First-principles data

Crystal & System & Functional & Remark & Heaped or upright form energy, taken relative to the flat-lying form [eV] \\
\hline
Ag_3 on bare CoSi2(111) terminated by a Si-Co-Si trilayer & prior to any reaction with the substrate & RPBE & the same calculation in r2SCAN+rVV10 missed its lab check & 0.59 \\
5-atom Re nanocluster on a bare rutile TiO2(110) support & prior to any reaction with the substrate & r2SCAN+rVV10 & this method missed its lab check; depends on the slab's thickness & -1.88 \\
adsorbed Zn4 cluster on fully H-capped 4H-SiC(0001) (one Si–H bond per top-layer Si) & prior to any reaction with the substrate & HSE06+D3(BJ)//r2SCAN+rVV10 & the same calculation in r2SCAN+rVV10 missed its lab check; a larger cell may hold a lower, longer shape & -0.17 \\
Zn_3 cluster on monolayer MoSe2 & prior to any reaction with the substrate & r2SCAN+rVV10 & this method missed its lab check; the heaped form may be barely stable, or a saddle & 0.74 \\
Bi_3/Ge(100)-p(2×2), clean, asymmetric dimers & prior to any reaction with the substrate & rev-vdW-DF2 & the same calculation in r2SCAN+rVV10 missed its lab check; may include a change of the surface itself & 0.59 \\
a 3-atom Nb cluster on Cu(100) & unreacted with the surface & DFT (PBEsol) & the same calculation in r2SCAN+rVV10 missed its lab check & 2.00 \\
6-atom Mn cluster on bare β-Si3N4(0001) & prior to any reaction with the substrate & r2SCAN+rVV10 & this method missed its lab check; an atom lies within the surface; the program warned about an electronic state; the surface is metastable, as it has a lower form; the flat form isn't level & 0.89 \\
cluster of 6 In atoms on α-cristobalite SiO2(101) terminated by 2.4 OSi(CH3)3 and 2.4 OH groups per square nanometer & prior to any reaction with the substrate & r2SCAN+rVV10 & this method missed its lab check; may include a change of the surface itself & -0.61 \\
4-atom In cluster on θ-TaN(0001) terminated by one monolayer of NH in the next N positions & prior to any reaction with the substrate & DFT (PBEsol) & the same calculation in r2SCAN+rVV10 missed its lab check; an idealized termination & -0.01 \\
6-atom Sn nanocluster on a single-layer 1T-HfS2 nanosheet & prior to any reaction with the substrate & r2SCAN+rVV10 & this method missed its lab check & -0.64 \\
4-atom Co cluster on CH3-covered Si(111) with full coverage of one CH3 on each top-layer Si atom & prior to any reaction with the substrate & HSE06+D3(BJ)//r2SCAN+rVV10 & the same calculation in r2SCAN+rVV10 missed its lab check; may include a change of the surface itself; an atom lies within the surface; the lowest form lies wholly beneath the top layer; the two forms lie at unlike depths, so it's no preference of shape; its magnetic state differs between methods; the flat form isn't level & 2.86 \\
a 4-atom Mg cluster on TiN(111), with a full layer of O in the places of the next N & unreacted with the surface & RPBE & the same calculation in r2SCAN+rVV10 missed its lab check; an idealized termination & 0.73 \\
a 6-atom Pd cluster on monolayer MoTe2 & unreacted with the surface & HSE06+D3(BJ)//r2SCAN+rVV10 & the same calculation in r2SCAN+rVV10 missed its lab check & 0.05 \\
cluster of 5 Mg atoms on Ta(110) & prior to any reaction with the substrate & DFT (PBEsol) & the same calculation in r2SCAN+rVV10 missed its lab check & 0.97 \\
cluster of 5 iron atoms on a bare (10-10)-oriented wurtzite ZnO substrate & prior to any reaction with the substrate & r2SCAN+rVV10 & this method missed its lab check & 0.35 \\
3-atom manganese nucleus on the clean TiC(100) surface & prior to any reaction with the substrate & RPBE & the same calculation in r2SCAN+rVV10 missed its lab check & 0.73 \\
m-ZrO2(-111)-supported Mo_4 cluster (bare support) & prior to any reaction with the substrate & rev-vdW-DF2 & the same calculation in r2SCAN+rVV10 missed its lab check & 0.18 \\
4-atom Mn nanocluster on a single-layer 1T-PtSe2 nanosheet & prior to any reaction with the substrate & DFT (PBEsol) & the same calculation in r2SCAN+rVV10 missed its lab check; rests on an intact structure that is metastable against reacting with the surface; its magnetic state differs between methods; the flat form isn't level & -0.44 \\
a 2-atom Ru cluster on hydroxylated monoclinic HfO2(-111), with 2.3 terminal OH and 2.3 bridging OH per nm² & unreacted with the surface & r2SCAN+rVV10 & this method missed its lab check; rests on an intact structure that is metastable against reacting with the surface & 0.49 \\
2-atom Fe nanocluster on ML h-BN & prior to any reaction with the substrate & r2SCAN+rVV10 & this method missed its lab check & -0.07 \\
cluster of 4 Bi atoms on Al(111) & prior to any reaction with the substrate & DFT (PBEsol) & the same calculation in r2SCAN+rVV10 missed its lab check & 0.66 \\
4-atom silver nucleus on the clean RuAl(110) surface & prior to any reaction with the substrate & r2SCAN+rVV10 & this method missed its lab check; the program warned about an electronic state; the slab's magnetism may be an artefact & 1.02 \\